r²SCAN+rVV10 run on layered hexagonal (held flat) Al0.75Sc0.25N with Si on 8.33% of the cation sites and C on 8.33% of the anion sites, stress-free, one quasi-random Al32Sc12Si4C4N44 cell finished: Bader charge of Al (average) = 2.51 e, Bader charge of Si (average) = 3.03 e, Bader charge of Sc (average) = 1.88 e, Bader charge of N (average) = -2.34 e, Bader charge of C (average) = -3.01 e
r²SCAN+rVV10 run on layered hexagonal (held flat) AlN with Ca on 4.17% of the cation sites and Ge on 4.17% of the cation sites, stress-free, one quasi-random Al44Ca2Ge2N48 cell finished: Bader charge of Al (average) = 2.52 e, Bader charge of Ca (average) = 1.38 e, Bader charge of Ge (average) = 2.12 e, Bader charge of N (average) = -2.46 e
r²SCAN+rVV10 run on rock salt-type Al0.67Sc0.33N:Ca,Ti (2.08% Ca, 2.08% Ti, relative to all cations), stress-free, Al30Sc16TiCaN48 SQS supercell, one configuration finished: Bader charge of Al (average) = 2.52 e, Bader charge of Sc (average) = 1.89 e, Bader charge of Ca (average) = 1.36 e, Bader charge of Ti (average) = 2.12 e, Bader charge of N (average) = -2.28 e